First-principles data

Compound & Space group & Case & Functional & Remark & Result \\
\hline
Pt$_{3}$S$_{5}$Te & Cm & under uniaxial strain of -1.5% in the [010] direction & r²SCAN+D3(BJ) & - & energy relative to the unstrained structure 1.924 meV per atom; uniaxial stress σ (positive in tension) -2.109 GPa \\
Bi$_{2}$S$_{3}$Sb$_{2}$Te$_{3}$ & R$\bar{3}$m & +6.75% shear deformation between [1$\bar{1}$00] and [0001] & LDA & - & energy relative to the unstrained structure 14.87 meV per atom; shear stress σ$_{s}$ 2.535 GPa \\
half-Heusler NbRuSb & F$\bar{4}$3m & (001) biaxial strain, ε$_{∥}$ = -3.6%, ε$_{⊥}$ = 0 & r2SCAN & - & energy relative to the unstrained structure 73.55 meV per atom; mean in-plane stress (negative in compression) -17.89 GPa \\
CdHg$_{2}$Te$_{4}$Zn & P$\bar{4}$m2 & (110) biaxial strain, ε$_{∥}$ = +2%, ε$_{⊥}$ = 0 & PET-OMat-S (machine-learned potential) & - & energy relative to the unstrained structure 6.142 meV per atom; mean in-plane stress (negative in compression) 1.370 GPa \\
CuIr3 & Cmmm & -2.4% uniaxial strain along [100] & PET-OMat-S (machine-learned potential) & - & energy relative to the unstrained structure 8.018 meV per atom; uniaxial stress σ (positive in tension) -7.910 GPa \\
ceria (CeO2) & Fm-3m & +0.75% uniaxial strain along [001] & PBEsol & - & energy relative to the unstrained structure 0.594 meV per atom; uniaxial stress σ (positive in tension) 2.274 GPa \\
O$_{2}$Sr & Cmcm & under uniaxial strain of -1% in the [100] direction & GAM & - & energy relative to the unstrained structure 0.176 meV per atom; uniaxial stress σ (positive in tension) -0.164 GPa \\
Ga2AlAs3 & I-4m2 & +2% biaxial strain in the (001) plane, other dimensions held & r2SCAN & - & energy relative to the unstrained structure 8.946 meV per atom; mean in-plane stress (negative in compression) 3.104 GPa \\
BeSe & P4$_{2}$/mnm & under uniaxial strain of -1% in the [001] direction & GFN1-xTB (tight binding) & - & energy relative to the unstrained structure 0.978 meV per atom; uniaxial stress σ (positive in tension) -1.780 GPa \\
IrNaTe$_{2}$ & P6$_{3}$/mmc & (0001) biaxial strain, ε$_{∥}$ = +1.5%, ε$_{⊥}$ = 0 & r2SCAN & - & energy relative to the unstrained structure 5.692 meV per atom; mean in-plane stress (negative in compression) 2.263 GPa \\
AlSiP & R3m & +2.25% biaxial strain in the (11-20) plane, other dimensions held & PET-MAD-S 1.6 (machine-learned potential) & - & energy relative to the unstrained structure 12.59 meV per atom; mean in-plane stress (negative in compression) 4.168 GPa \\
4H-CSi & P6$_{3}$mc & (0001) biaxial strain, ε$_{∥}$ = -3.6%, ε$_{⊥}$ = 0 & GFN1-xTB (tight binding) & - & energy relative to the unstrained structure 51.56 meV per atom; mean in-plane stress (negative in compression) -21.86 GPa \\
S$_{3}$Se$_{3}$Sn$_{2}$Zr & P3m1 & ε = +1.5% along [11$\bar{2}$0], all other strain components zero & SCAN+rVV10 & - & energy relative to the unstrained structure 1.722 meV per atom; uniaxial stress σ (positive in tension) 1.750 GPa \\
BaO$_{8}$PdV$_{2}$ & P$\bar{3}$ & (11$\bar{2}$0) in-plane biaxial strain of +1% & SevenNet-l3i5 (machine-learned potential) & - & energy relative to the unstrained structure 0.713 meV per atom; mean in-plane stress (negative in compression) 0.731 GPa \\
CrInO$_{2}$ & R$\bar{3}$m & (11$\bar{2}$0) in-plane biaxial strain of +1.5% & MACE-MPA-0 (machine-learned potential) & - & energy relative to the unstrained structure 5.572 meV per atom; mean in-plane stress (negative in compression) 4.211 GPa \\
wurtzite CdS & P63mc & -2.25% uniaxial strain along [1-100], other dimensions held & r2SCAN & - & energy relative to the unstrained structure 3.424 meV per atom; uniaxial stress σ (positive in tension) -1.924 GPa \\
BaSrSe2O6 & R-3 & +1.5% uniaxial strain along [1-100] & r2SCAN & - & energy relative to the unstrained structure 0.747 meV per atom; uniaxial stress σ (positive in tension) 0.908 GPa \\
Cl$_{6}$GeK$_{2}$ & I4/m & +4.5% shear deformation between [100] and [001] & r2SCAN & - & energy relative to the unstrained structure 1.213 meV per atom; shear stress σ$_{s}$ 0.344 GPa \\
antifluorite Mg$_{2}$Si & - & (001) in-plane biaxial strain of +2% & PBEsol & - & energy relative to the unstrained structure 6.769 meV per atom; mean in-plane stress (negative in compression) 2.492 GPa \\
Cd$_{3}$HgO$_{4}$ & Pmmm & under uniaxial strain of +3% in the [010] direction & PBEsol & - & energy relative to the unstrained structure 3.078 meV per atom; uniaxial stress σ (positive in tension) 2.609 GPa \\
AsGaInP & P3m1 & (10$\bar{1}$0) in-plane biaxial strain of +1.6% & r2SCAN & - & energy relative to the unstrained structure 5.499 meV per atom; mean in-plane stress (negative in compression) 2.225 GPa \\
Y2In2Se5S & Cm & -1.5% uniaxial strain along [001] & r²SCAN+D3(BJ) & - & energy relative to the unstrained structure 1.175 meV per atom; uniaxial stress σ (positive in tension) -0.877 GPa \\
Mg$_{3}$O$_{4}$Zn & P$\bar{6}$m2 & under uniaxial strain of +1% in the [11$\bar{2}$0] direction & PET-OMAD-S (machine-learned potential) & - & energy relative to the unstrained structure 0.273 meV per atom; uniaxial stress σ (positive in tension) 0.801 GPa \\
CGeSn$_{6}$ & P3m1 & (0001) in-plane biaxial strain of +2.4% & PET-MAD-S 1.6 (machine-learned potential) & - & energy relative to the unstrained structure 7.827 meV per atom; mean in-plane stress (negative in compression) 1.800 GPa \\
Cu3Au-type InNi$_{3}$ & - & under uniaxial strain of +1.2% in the [001] direction & MACE-MPA-0 (machine-learned potential) & - & energy relative to the unstrained structure 0.732 meV per atom; uniaxial stress σ (positive in tension) 1.500 GPa \\
AsGaIn$_{3}$P$_{3}$ & Pm & (001) in-plane biaxial strain of -2.25% & TM & doubtful: the cell isn't fully relaxed & energy relative to the unstrained structure 10.21 meV per atom; mean in-plane stress (negative in compression) -2.943 GPa \\
BrClH$_{2}$O$_{2}$PbSr & Cm & under uniaxial strain of +3% in the [100] direction & MS0 & - & energy relative to the unstrained structure 1.236 meV per atom; uniaxial stress σ (positive in tension) 0.839 GPa \\
montroydite (HgO) & Pnma & +2% biaxial strain in the (001) plane, other dimensions held & r²SCAN+D3(BJ) & doubtful: two programs disagree under rVV10 & energy relative to the unstrained structure 4.935 meV per atom \\
SbScSnTe$_{4}$ & R3m & ε = +2% along [0001], all other strain components zero & optB88-vdW & - & energy relative to the unstrained structure 1.882 meV per atom; uniaxial stress σ (positive in tension) 0.904 GPa \\
GaNSr & P4/nmm & under uniaxial strain of -1% in the [100] direction & MACE-MPA-0 (machine-learned potential) & - & energy relative to the unstrained structure 0.453 meV per atom; uniaxial stress σ (positive in tension) -0.752 GPa \\
Al$_{3}$InP$_{2}$Sb$_{2}$ & Cm & (001) in-plane biaxial strain of -2% & SevenNet-0 (machine-learned potential) & - & energy relative to the unstrained structure 5.249 meV per atom; mean in-plane stress (negative in compression) -1.593 GPa \\
BaSSe$_{2}$ & P$\bar{4}$2$_{1}$m & under uniaxial strain of -1% in the [100] direction & r2SCAN & - & energy relative to the unstrained structure 0.275 meV per atom; uniaxial stress σ (positive in tension) -0.318 GPa \\